| formula | symmetry | system | method | remark | result | expt. |
|---|---|---|---|---|---|---|
| ordered GaSe<sub>0.75</sub>S<sub>0.25</sub> | P3m1 | under biaxial strain of +2% in the (0001) plane, other dimensions fixed | HSEsol | - | calculated band gap 1.28 eV | - |
| RuCo<sub>2</sub>NiSi<sub>8</sub> | C2/m | under biaxial strain of +1% in the (010) plane | GFN1-xTB (tight binding) | - | energy relative to the unstrained cell 1.369 meV/atom; mean in-plane stress, positive in tension 1.398 GPa | - |
| Sr2FeVO6 | P4/mmm | at 16 GPa | PBEsol | - | change in volume -7.423 % | - |
| rock-salt NaI | - | - | GW (G0W0 from PBE) | - | calculated band gap 5.80 eV | band gap 5.8 eV |
| tetragonal Sr<sub>3</sub>Ru<sub>2</sub>O<sub>7</sub> | - | -4.5% uniaxial deformation along [110], cell otherwise fixed | PBEsol | - | mean distance to the nearest neighbour 2.068 Å; shortest distance from O to its first shell of neighbours 1.908 Å; longest distance from O to its first shell of neighbours 2.009 Å | - |
| Na<sub>3</sub>SbAs<sub>2</sub>Cl<sub>2</sub> | Fmm2 | at a pressure of 3 GPa | RPBE | - | calculated band gap 0.00 eV | - |
| Au4AlGa3O8 | P-3m1 | - | PBEsol | doubtful | density of states within about 0.4 eV of the Fermi level 0.058 states/eV per atom | - |
| Mg<sub>7</sub>Ti | P-6m2 | - | PBE | - | volume 21.9 Å³/atom | - |
| Be3Sn | P-6m2 | - | PBEsol | - | density of states within about 0.2 eV of the Fermi level 0.455 states/eV per atom; mean Fermi velocity 7.391 10⁵ m/s | - |
| Ni<sub>4</sub>MgGe | P-6m2 | at a pressure of 15 GPa | PBEsol | - | volume 10.9 Å³/atom | - |
| V<sub>2</sub>OsO<sub>6</sub> | P4<sub>2</sub>/mnm | - | PBE+U | - | formation energy -2.08 eV/atom | - |
| L12 Ni3Pt | Pm-3m | - | r2SCAN | - | volume 11.9 Å³/atom | - |